Simulation summary

## YGaSi2 (space group P4/mmm)
GGA-PBEsol results
ΔH_f: -0.40 eV atom⁻¹

## PdBaO3 (space group #186)
SevenNet-0 (machine-learned potential) results
ΔH_f: -1.43 eV atom⁻¹

## LaAlSb2S6 (space group R3m)
HSE06+D3(BJ) results
ΔH_f: -0.97 eV atom⁻¹

## Pb3HgSe3Te (space group #160)
MACE-MPA-0 (machine-learned potential) results
ΔH_f: -0.35 eV atom⁻¹

## MoSbAs (space group #12)
HSE results
ΔH_f: -0.05 eV atom⁻¹

## AgSrI5Br (space group #1)
GGA-PBEsol results
ΔH_f: -0.89 eV atom⁻¹

## BiHgBa2Sb (space group #11)
PET-OMAD-S (machine-learned potential) results
ΔH_f: -0.78 eV atom⁻¹

## Ni2SrAs2 (space group #139)
WC results
remark: doubtful: it includes the strain energy of another functional's geometry
ΔH_f: -0.69 eV atom⁻¹

## Mn2CSb (space group P63/mmc)
HSE results
remark: doubtful
ΔH_f: 0.27 eV atom⁻¹

## Ga4InAs4P (space group #44)
PET-MAD-S 1.6 (machine-learned potential) results
ΔH_f: -0.42 eV atom⁻¹

## TaNi6Cd (space group P4/mmm)
HSE results
ΔH_f: -0.11 eV atom⁻¹

## PbSr3S4 (space group #123)
TPSS results
remark: doubtful: it includes the strain energy of another functional's geometry
ΔH_f: -1.84 eV atom⁻¹